crystal & case & theory & remark & result \\
\hline
bcc Mo symmetric tilt Σ9 (114)/[1-10] GB with O solute & one solute atom per 0.84 nm² & GGA-PBEsol & only its sign in r2SCAN was checked against measurements & Rice-Wang embrittlement energy per solute atom, signed negative for embrittlers and positive for cohesion enhancers, solute not redistributed after cleavage -1.35 eV \\
P at the Σ3 (111)[1-10] symmetric tilt grain boundary in fcc Ir & one solute atom per 0.77 nm² & GGA-PBEsol & only its sign in r2SCAN was checked against measurements & Rice-Wang embrittlement energy per solute atom, signed negative for embrittlers and positive for cohesion enhancers, solute not redistributed after cleavage -1.20 eV \\
B-doped Σ3 (112)[1-10] symmetric tilt grain boundary of fcc Cu & one solute atom per 0.63 nm² & GGA-PBEsol & only its sign in r2SCAN was checked against measurements & solute-induced change in the work of separation per solute atom in the Rice-Wang model, lowest-energy site on either fracture surface (negative = embrittling) 0.34 eV \\
S at the Σ7 (21-30)[0001] symmetric tilt grain boundary in hcp Ru & one solute atom per 0.61 nm² & r2SCAN meta-GGA & only its sign was checked against measurements; the host has moments that may be an artifact & Rice-Wang embrittlement energy per solute atom, signed negative for embrittlers and positive for cohesion enhancers, solute not redistributed after cleavage -2.37 eV; change in the Griffith work of interfacial separation due to the solute (solute left at the site where cleavage finds it) -0.62 J m⁻² \\
Co substituting for Al at the Σ5 (310)[001] symmetric tilt grain boundary in RuAl with the CsCl structure & one solute atom per 0.84 nm² & GGA-PBEsol & not checked against measurements; the host has moments that may be an artifact & Rice-Wang embrittlement energy per solute atom, signed negative for embrittlers and positive for cohesion enhancers, solute not redistributed after cleavage 0.64 eV \\
Si substituting for Ni at the Σ7 (321)[-111] symmetric tilt grain boundary in CsCl-type NiAl & one solute atom per 0.92 nm² & RPBE & not checked against measurements & solute-induced change in the work of separation per solute atom in the Rice-Wang model, lowest-energy site on either fracture surface (negative = embrittling) -0.41 eV \\
Cu at the Σ7 (321)[-111] symmetric tilt grain boundary in fcc Rh & one solute atom per 0.81 nm² & GGA-PBEsol & only its sign in r2SCAN was checked against measurements & solute-induced change in the work of separation per solute atom in the Rice-Wang model, lowest-energy site on either fracture surface (negative = embrittling) -0.62 eV \\